{"formula": "ionizing collision of an electron with a free IrI3 molecule producing IrI2 + I⁺ + 2e", "xc": "r2SCAN-D4//ωB97X-D3(BJ)", "remark": "not checked against measurements; includes a large, rough spin-orbit shift; a ground state's spin is unsure", "thermochemical onset at 0 K [eV]": 11.87}
{"formula": "amorphous InGaZnO4 (a-InGaZnO4)", "case": "O atom (bonded to 2 In and 1 Ga at 1.85 to 2.14 Å) (the lower in coupling of 2 such), quenched structure 4, no defects", "xc": "LAK on r2SCAN geometries", "remark": "such values missed their lab check; a learned potential made the glass", "¹⁷O quadrupolar coupling constant C_Q [MHz]": -3.48}
{"formula": "MnP-type NiSi (110) twin boundary with B in place of Si", "case": "number of solute atoms per unit GB area = 1.47 nm⁻²", "xc": "r2SCAN + Landauer transport", "remark": "this method missed its lab check on pure metals' clean boundaries; may not be converged", "change in specific resistance relative to the clean grain boundary [fΩ m²]": 0.020, "area-specific resistance [fΩ m²]": 1.19, "mean reflection coefficient for electrons [%]": 41.8, "Landauer conductance per unit cross-sectional area [×10¹⁵ S/m²]": 0.3523}
{"formula": "clean CoSi2(111) surface with Si–Co–Si trilayer termination", "case": "O atom (bonded to C; O-C 1.14 Å) of intact adsorbed CoCp(CO)2, coverage 0.91 × 10¹⁴ cm⁻²", "xc": "PBEsol ΔSCF on r2SCAN+rVV10 geometries", "remark": "its lab check passed, but had no case like this; partly dissociated, with a bond stretched by over 18%", "binding energy E_b of the oxygen 1s level with respect to the Fermi energy after calibration to one experimental line [eV]": 532.98}
{"formula": "the reaction TiCl3* → TiCl2* + Cl* on Al-terminated Al3Ti(110)", "xc": "RPBE//rev-vdW-DF2", "energy barrier for the surface reaction from the adsorbed initial state [eV]": 0.30}
{"formula": "the aqueous cleavage of the Hf-O bond of Hf(OH)3-OY(OH)2(H2O) (a cluster model of doped or mixed HfO2) by OH⁻", "case": "3 further explicit waters, etchant at 1 mol/L, hydrolysis", "xc": "ωB97M-V/SMD//B3LYP-D4", "remark": "this method missed its lab check; includes the metal's uptake of water; the metal may hold too few waters; forms with a further bridge, which can be much lower, were left out", "Gibbs free energy of the reactant complex relative to the separated reactants at 25 °C [kJ mol⁻¹]": -126.8, "ΔG(separated reactants → TS) at 25 °C for Hf–O rupture [kJ mol⁻¹]": -63.3, "free energy of the product complex with respect to the isolated reactants at 25 °C [kJ mol⁻¹]": -71.2}
{"formula": "electron-induced ion-pair dissociation of gaseous CH2FCF3 into CH2F⁺ and CF3⁻", "case": "parent molecule: 1,1,1,2-tetrafluoroethane", "xc": "r2SCAN-D4//ωB97X-D3(BJ)", "remark": "not checked against measurements", "thermochemical onset at 0 K [eV]": 11.54}
{"formula": "amorphous In-Zn-O with In:Zn = 1:3", "case": "Zn atom (bonded to 5 O at 1.95 to 2.45 Å), quenched structure 2, no defects", "xc": "r2SCAN with semicore states", "remark": "such values missed their lab check; a learned potential made the glass", "⁶⁷Zn quadrupolar coupling constant C_Q [MHz]": -22.3}
{"formula": "rock-salt MgO with 4 Be for Mg in 16 formula units", "case": "one quasi-random cell, (111) film at 0% biaxial strain, space group P1, pseudocubic axes a ≤ b ≤ c", "xc": "DFT-PBEsol", "remark": "not checked against measurements; for one orientation of the dopants", "lattice parameter along the a axis [Å]": 4.163, "lattice constant b [Å]": 4.168, "c [Å]": 4.197, "V/f.u. [Å^3]": 18.19, "largest departure of a unit-cell angle from 90° [°]": 1.4}
{"formula": "(0001) surface of β-Si3N4 with NH2 and NH coverages of 6.0 and 6.0 nm⁻²", "case": "Cl atom (in ClH7HfN3Si; bonded to Si; accepting an H bond from N) of the adsorbed product of the step Hf-N-H* + SiH2Cl2 → Hf-N-SiH2Cl* + HCl (earlier: HfCl4 binds at N-H and loses Cl as HCl, then NH3 replaces the grafted group's Cl with NH2, releasing HCl (three times)), coverage 0.67 × 10¹⁴ cm⁻²", "xc": "PBEsol ΔSCF on r2SCAN+rVV10 geometries", "remark": "not checked against measurements; the product may have lower forms", "Cl 2p3/2 core-level shift with respect to Si-bound Cl in gaseous SiH2Cl2 [eV]": -5.39}
{"formula": "CsCl-structured NiAl(110) on both sides of 3.4 C atoms per square nanometre", "case": "written bottom/top, parallel close-packed rows", "xc": "RPBE", "remark": "the same calculation in r2SCAN missed its lab check; an idealized interface", "minimum work of separation [J/m²]": 2.56}
{"formula": "AlCl3 on Si(100)-(2×1) bearing a NH2–H pair on every dimer in the same-side (non-alternating) arrangement along the row", "case": "associative (non-dissociative) adsorption at 0.85 nm⁻²", "xc": "HSE06-D3//r2SCAN+rVV10", "remark": "not checked against measurements; counts from the monomer, though the vapour can be largely dimers", "adsorption energy (negative if bound) [eV]": -2.24}
{"formula": "the reaction CH2CH* → CH2C* + H* on Al/Co-terminated CoAl(110)", "xc": "RPBE//rev-vdW-DF2", "remark": "not checked against measurements", "reaction energy for separately adsorbed reactants and products [eV]": -0.46}
{"formula": "amorphous In-Zn-O with In:Zn = 1:1", "case": "In atom (bonded to 5 O; 2.13 Å from the defect) at an O vacancy (charge +2; the missing O was bonded to 3 In and 1 Zn; nearest metals In at 2.1 Å, Zn at 2.5 Å, In at 2.6 Å, In at 2.6 Å and In at 3.5 Å)", "xc": "HSE06 on r2SCAN geometries", "remark": "such values missed their lab check, which had only other elements; a learned potential made the glass; includes a lasting rearrangement of the glass", "C_Q (e²qQ/h) of ¹¹⁵In [MHz]": 161}
{"formula": "cubic RuAl", "sg": "Pm-3m, No. 221", "case": "slip by [001] on (110), 3% compressive strain normal to the plane, including the work done against the constant normal stress", "xc": "LDA on r2SCAN geometries", "remark": "not checked against measurements; the true top may lie between two points", "unstable stacking fault energy γ_usf with in-plane relaxation also allowed [mJ/m²]": 1253}
{"formula": "reaction SO2F2(g) → SOF2(g) + O(g)", "xc": "PBE0-D3(BJ)//ωB97X-D3(BJ)", "remark": "not checked against measurements", "bond cleavage energy at 0 K [eV]": 4.17}
{"formula": "perovskite-type SrTiO3 with 1 Sr atom and 1 O atom removed from a cell of 4 formula units", "case": "space group P1, fully optimized lattice, most stable atomic arrangement found", "xc": "r2SCAN+rVV10", "remark": "not checked against measurements", "Ti effective coordination number": 4.7, "largest Ti displacement magnitude u_max from ideal positions [Å]": 0.28, "largest O displacement magnitude u_max from ideal positions [Å]": 0.58}
{"formula": "an isolated pair of neutral Ne and Hg atoms", "case": "lowest electronic state found, spin-unrestricted", "xc": "scalar-relativistic r2SCAN", "net unpaired electron count at an internuclear distance of 1.2 Å": 0.00, "net unpaired electron count at an internuclear distance of 1.3 Å": 0.00, "net unpaired electron count at an internuclear distance of 1.4 Å": 0.00, "net unpaired electron count at an internuclear distance of 1.5 Å": 0.00, "net unpaired electron count at an internuclear distance of 1.6 Å": 0.00, "net unpaired electron count at an internuclear distance of 1.8 Å": 0.00}
{"formula": "gas-phase reaction MgI → Mg + I", "xc": "a collision-limit estimate on CCSD(T)//PBE0-D3(BJ)", "remark": "not checked against measurements", "log10 of an upper bound on the high-pressure rate constant in s⁻¹ at 200 °C": -5.7, "log10 of an upper bound on the high-pressure rate constant in s⁻¹ at 300 °C": -2.3, "log10 of an upper bound on the high-pressure rate constant in s⁻¹ at 400 °C": 0.1}
{"formula": "Co", "sg": "P63/mmc", "case": "cleavage through a sheet of Y on Co sites in the (0001) plane, 4.78 Y per nm² or 1 per 4 primitive cells of the plane, neutral cell, cut between atomic planes 1.98 Å apart, with Y on the relaxed surface after cleaving", "xc": "DFT-PBEsol", "work function (of the face with Y) [eV]": 2.37}
{"formula": "Lu-substituted AlN in the layered hexagonal phase, kept flat, with Lu at 8.33% cation-site occupancy", "case": "ε_xx = ε_yy = +3% referred to the wurtzite phase's (0001) plane, one SQS realization, Al44Lu4N48", "xc": "DFT-PBEsol", "remark": "not checked against measurements", "film energy relative to the wurtzite-type film [meV per formula unit]": 162.6}
{"formula": "isolated neutral Cs–Os atom pair", "case": "ΔE = E_pair − ΣE_atom, lowest electronic state identified", "xc": "scalar-relativistic CCSD(T)", "remark": "not checked against measurements; lacks spin-orbit coupling, which matters here", "pair interaction energy at an interatomic distance of 2 Å [eV]": 2.860, "pair interaction energy at an interatomic distance of 2.2 Å [eV]": 0.750, "pair interaction energy at an interatomic distance of 2.4 Å [eV]": -0.381, "pair interaction energy at an interatomic distance of 2.6 Å [eV]": -0.934}
{"formula": "amorphous SiO2 (1.4 free OH per nm²)", "case": "reaction Si* + HCOOH(g) → Si(HCOO)* + H* (on O) at a top Si atom (originally bonded to 4 O), surface area of 1.45 nm² per cell", "xc": "ωB97M-V//r2SCAN+rVV10", "remark": "not checked against measurements; one patch of a glass that a learned potential made; the site is in a strained three-membered ring; the surface is metastable, as it has a lower form", "ΔE of ligand uptake [eV]": -1.67}
{"formula": "CaF2(111)", "case": "reaction CaCl2* → Ca vacancy + CaCl2(g) at a top Ca atom (originally bonded to 7 F), 1.52 nm² cell", "xc": "rev-vdW-DF2//r2SCAN+rVV10", "remark": "not checked against measurements", "desorption energy of the etching product [eV]": 5.80}